Computed values

According to ωB97M-V//ωB97X-D3(BJ), the gas-phase dissociative electron attachment e⁻ + SbFBr → SbF⁻ + Br (remark: not checked against measurements) has a thermochemical threshold energy at 0 K of 1.41 eV. According to scalar-relativistic r2SCAN, an isolated pair of neutral Pt atoms (lowest electronic state found, spin-unrestricted) has a net number of unpaired spins (0.45 Å apart) of 2, a net number of unpaired spins (0.5 Å apart) of 0.00, a net number of unpaired spins (0.8 Å apart) of 2, a net number of unpaired spins (0.9 Å apart) of 2, a net number of unpaired spins (1 Å apart) of 2 and a net number of unpaired spins (1.1 Å apart) of 2. At the rev-vdW-DF2 level, AlH₂F(a) → AlHF(a) + H(a) on the Rh(111) facet (remark: this method missed its lab check) shows an energy of the transition state relative to the gas-phase reactant of -3.54 eV. At the r2SCAN+rVV10//rev-vdW-DF2 level, a SiClF surface species on C54-TiSi₂(131) with Si and Ti in the outermost layer (axis lengths a < b < c) (remark: the same calculation in rev-vdW-DF2 missed its lab check; some starts fell apart, so it may be short-lived) shows a formation energy (against HF(g), SiH4(g), HCl(g) and H2(g)) of -3.78 eV.